DFT results

[DD-PBE0 on HSE06 geometries] monoclinic gallium sesquioxide, aluminum at the gallium position paired with titanium at the gallium position, charge 0, spin 1/2, on the Ga site with 6 O at a mean 2.00 Å and the Ga site with 6 O at a mean 2.00 Å, about C1 symmetry, nucleus: Ga with 4 O at 1.83 to 1.87 Å, 3.44 Å from the atom with the most spin: ⁶⁹Ga quadrupole coupling constant = 15.3 MHz, spin-up minus spin-down electron count in the atom's Voronoi cell = 0.001 electrons
[r2SCAN on HSE06 geometries] hexagonal gallium mononitride, lead at the gallium position, charge 0, spin 1/2, about C3v symmetry, nucleus: Ga with 4 N at 1.95 to 1.96 Å, 2.92 Å from the atom with the most spin: ⁶⁹Ga quadrupole coupling constant = 5.15 MHz, spin-up minus spin-down electron count in the atom's Voronoi cell = 0.002 electrons
[DD-PBE0 on HSE06 geometries] monoclinic zirconium(IV) oxide in P21/c, aluminum at the zirconium position paired with gallium at the zirconium position, charge -1, spin 1/2, about C1 symmetry, nucleus: Ga with 4 O at 1.91 to 1.93 Å, part of the defect, 2.69 Å from the atom with the most spin (remark: this charge is never the stable one): ⁶⁹Ga quadrupole coupling constant = 33.6 MHz, spin-up minus spin-down electron count in the atom's Voronoi cell = -0.003 electrons
[r2SCAN on HSE06 geometries] 4H-carborundum in P63mc, beryllium at the silicon position paired with gallium at the silicon position, 4H polytype, charge 0, spin 1/2, on the hexagonal site of Si and the hexagonal site of Si, about C1 symmetry, nucleus: Ga with 4 C at 1.97 to 2.09 Å, part of the defect, 3.57 Å from the atom with the most spin (remark: not fully relaxed; probably depends on the cell's size): ⁶⁹Ga quadrupole coupling constant = 34.2 MHz, spin-up minus spin-down electron count in the atom's Voronoi cell = 0.004 electrons
[DD-PBE0 on HSE06 geometries] α-quartz silicon(IV) oxide in P3221, gallium at the silicon position paired with copper at an interstitial site, charge +1, spin 1/2, about C1 symmetry, nucleus: Ga with 4 O at 1.74 to 1.91 Å, part of the defect, 2.8 Å from the atom with the most spin (remark: the sign means little, as η is near 1): ⁶⁹Ga quadrupole coupling constant = 50.2 MHz
[DFT-HSE06] theta-Al2O3 in C2/m, Ga on Al's site next to interstitial H, charge 0, spin 1/2, on the Al site with 4 O at a mean 1.77 Å, about C1 symmetry, nucleus: Ga with 4 O at 1.83 to 1.89 Å and 1 H at 1.97 Å, part of the defect, 1.97 Å from the atom with the most spin (remark: this charge is never the stable one): ⁶⁹Ga quadrupole coupling constant = 14.6 MHz, quadrupolar asymmetry parameter ηQ = 0.27, spin-up minus spin-down electron count in the atom's Voronoi cell = 0.028 electrons, integrated s spin density inside the atomic PAW sphere = 0.002 electrons, atomic p spin population ρp (PAW sphere) = 0.015 electrons, atomic d spin population ρd (PAW sphere) = 0.024 electrons
[DD-PBE0 on HSE06 geometries] hafnium zirconate in Pc, gallium at the hafnium position paired with an oxygen vacancy, polar orthorhombic phase, Hf and Zr in alternate (001) planes, charge 0, spin 1/2, on the O site with 2 Hf and 1 Zr at a mean 2.11 Å, about C1 symmetry, nucleus: Ga with 5 O at 1.99 to 2.27 Å, part of the defect and with the most spin (remark: this charge is never the stable one): ⁶⁹Ga quadrupole coupling constant = 13.6 MHz, spin-up minus spin-down electron count in the atom's Voronoi cell = 0.421 electrons
[DD-PBE0 on HSE06 geometries] tetragonal germanium(IV) oxide, aluminum at the germanium position paired with gallium at the germanium position, charge 0, spin 1, about Cs symmetry, nucleus: Ga with 6 O at 1.87 to 2.06 Å, part of the defect, 2.06 Å from the atom with the most spin: ⁶⁹Ga quadrupole coupling constant = 19.7 MHz, spin-up minus spin-down electron count in the atom's Voronoi cell = -0.011 electrons